First-principles data

bare (10-10) surface of AlN, ordered monolayer of the phosphonic acid C6H7O3P (R-PO(OH)2 → RPO3H* + H*, R = phenyl, H* on a surface anion) by optB88-vdW on rev-vdW-DF2 geometries (remark: not checked against measurements; a small difference, which magnifies errors; at one density or more, protons moved, so the layer isn't quite the equation's product; at one density or more, the molecules pull a cation off the surface, and may etch it) => energy change per molecule added on taking the packing density from 3.24 to 4.32 per nm² (negative if energy is released) -3.7 eV
hydroxylated rutile SnO2(110), with 4.7 terminal OH and 4.7 bridging OH per nm², ordered monolayer of the aminosilane C14H16F17NSi (O-H* + R-SiMe2(NMe2) → O-SiMe2R* + HNMe2, R = 1H,1H,2H,2H-perfluorodecyl) by optB88-vdW on rev-vdW-DF2 geometries (remark: not checked against measurements; sensitive to the slab's thickness; a small difference, which magnifies errors) => energy change per molecule added on taking the packing density from 2.33 to 3.11 per nm² (negative if energy is released) -0.2 eV
pristine (111) facet of Au, ordered monolayer of the sulfonic acid C12H26O3S (R-SO3H → RSO3* + ½ H2, R = dodecyl) by r²SCAN+rVV10 on rev-vdW-DF2 geometries (remark: not checked against measurements; without the herringbone reconstruction; a small difference, which magnifies errors) => energy change per molecule added on taking the packing density from 3.43 to 3.92 per nm² (negative if energy is released) -1.5 eV, energy change per molecule added on taking the packing density from 3.92 to 4.58 per nm² (negative if energy is released) -2.0 eV
hydroxylated α-Al2O3(0001), with 15.3 bridging OH per nm², ordered monolayer of the aminosilane C16H34F3NSi (O-H* + R-SiMe2(NMe2) → O-SiMe2R* + HNMe2, R = 12,12,12-trifluorododecyl) by BEEF-vdW on rev-vdW-DF2 geometries (remark: not checked against measurements; a small difference, which magnifies errors) => energy change per molecule added on taking the packing density from 2.04 to 2.56 per nm² (negative if energy is released) -0.5 eV, energy change per molecule added on taking the packing density from 2.56 to 3.41 per nm² (negative if energy is released) 3.8 eV
clean β-Ga2O3(010) slab, ordered monolayer of the thiol C6H6S (R-SH → RS* + H*, R = phenyl, H* on a surface anion) by rev-vdW-DF2 (remark: not checked against measurements; the uncoated surface has a lower, rebuilt form; a small difference, which magnifies errors) => energy change per molecule added on taking the packing density from 1.46 to 2.91 per nm² (negative if energy is released) -2.1 eV, energy change per molecule added on taking the packing density from 2.91 to 4.37 per nm² (negative if energy is released) -1.5 eV
bare Rh(111), ordered monolayer of the phosphonic acid C11H25O3P (R-PO(OH)2 → RPO3H* + ½ H2, R = undecyl) by r²SCAN+rVV10 on rev-vdW-DF2 geometries (remark: not checked against measurements; a small difference, which magnifies errors) => energy change per molecule added on taking the packing density from 3.22 to 4.02 per nm² (negative if energy is released) -2.8 eV, energy change per molecule added on taking the packing density from 4.02 to 4.60 per nm² (negative if energy is released) -2.6 eV
pristine (111) facet of Pt, ordered monolayer of the sulfonic acid C10H5F17O3S (R-SO3H → RSO3* + ½ H2, R = 1H,1H,2H,2H-perfluorodecyl) by rev-vdW-DF2 (remark: not checked against measurements; a small difference, which magnifies errors) => energy change per molecule added on taking the packing density from 2.50 to 3.00 per nm² (negative if energy is released) -1.2 eV
pristine (111) facet of Ni, ordered monolayer of the amine C10H6F17N (R-NH2 → RNH2*, R = 1H,1H,2H,2H-perfluorodecyl) by r²SCAN+rVV10 on rev-vdW-DF2 geometries (remark: not checked against measurements; a small difference, which magnifies errors) => energy change per molecule added on taking the packing density from 2.40 to 2.75 per nm² (negative if energy is released) -1.2 eV, energy change per molecule added on taking the packing density from 2.75 to 3.21 per nm² (negative if energy is released) -2.5 eV
uncoated rutile-phase GeO2(110), ordered monolayer of the sulfonic acid C12H26O3S (R-SO3H → RSO3* + H*, R = dodecyl, H* on a surface anion) by BEEF-vdW on rev-vdW-DF2 geometries (remark: not checked against measurements; sensitive to the slab's thickness; a small difference, which magnifies errors) => energy change per molecule added on taking the packing density from 2.80 to 3.74 per nm² (negative if energy is released) -0.8 eV
bare tetragonal SrTiO3(001), SrO-ended, ordered monolayer of the phosphonic acid C6H7O3P (R-PO(OH)2 → RPO3H* + H*, R = phenyl, H* on a surface anion) by rev-vdW-DF2 (remark: not checked against measurements; a small difference, which magnifies errors; at one density or more, protons moved, so the layer isn't quite the equation's product) => energy change per molecule added on taking the packing density from 3.30 to 4.95 per nm² (negative if energy is released) -2.5 eV
Si(110), with one H on each top Si atom, ordered monolayer of the alkene C8H8 (Si-H* + R-CH=CH2 → Si-CH2CH2R*, R = phenyl) by rev-vdW-DF2 (remark: not checked against measurements; a small difference, which magnifies errors) => energy change per molecule added on taking the packing density from 3.19 to 4.79 per nm² (negative if energy is released) -1.6 eV
pristine (0001) facet of Ru, ordered monolayer of the thiol C6H5F9S (R-SH → RS* + ½ H2, R = 1H,1H,2H,2H-perfluorohexyl) by BEEF-vdW on rev-vdW-DF2 geometries (remark: not checked against measurements; a small difference, which magnifies errors) => energy change per molecule added on taking the packing density from 2.27 to 2.65 per nm² (negative if energy is released) -2.9 eV, energy change per molecule added on taking the packing density from 2.65 to 3.17 per nm² (negative if energy is released) -2.1 eV
pristine (111) facet of Al, ordered monolayer of the carboxylic acid C12H22O2 (R-COOH → RCOO* + ½ H2, R = undec-10-enyl) by rev-vdW-DF2 (remark: not checked against measurements; a thicker slab binds a little more weakly; a small difference, which magnifies errors) => energy change per molecule added on taking the packing density from 3.63 to 4.15 per nm² (negative if energy is released) -2.6 eV, energy change per molecule added on taking the packing density from 4.15 to 4.84 per nm² (negative if energy is released) -2.4 eV
bare (10-10) surface of GaN, ordered monolayer of the phosphonic acid C12H24F3O3P (R-PO(OH)2 → RPO3H* + H*, R = 12,12,12-trifluorododecyl, H* on a surface anion) by rev-vdW-DF2 (remark: not checked against measurements; a small difference, which magnifies errors; at one density or more, protons moved, so the layer isn't quite the equation's product) => energy change per molecule added on taking the packing density from 2.43 to 3.04 per nm² (negative if energy is released) -6.4 eV, energy change per molecule added on taking the packing density from 3.04 to 4.06 per nm² (negative if energy is released) -2.5 eV
bare (110) surface of NiAl, ordered monolayer of the carboxylic acid C13H26O2 (R-COOH → RCOO* + ½ H2, R = dodecyl) by optB88-vdW on rev-vdW-DF2 geometries (remark: not checked against measurements; a small difference, which magnifies errors) => energy change per molecule added on taking the packing density from 3.46 to 4.33 per nm² (negative if energy is released) -3.3 eV
unpassivated (0001) face of hexagonal La2O3, ordered monolayer of the phosphonic acid C18H39O3P (R-PO(OH)2 → RPO3H* + H*, R = octadecyl, H* on a surface anion) by r²SCAN+rVV10 on rev-vdW-DF2 geometries (remark: not checked against measurements; a small difference, which magnifies errors; at one density or more, protons moved, so the layer isn't quite the equation's product; at one density or more, includes a rearrangement of the surface) => energy change per molecule added on taking the packing density from 2.99 to 3.74 per nm² (negative if energy is released) -4.8 eV, energy change per molecule added on taking the packing density from 3.74 to 4.99 per nm² (negative if energy is released) -0.3 eV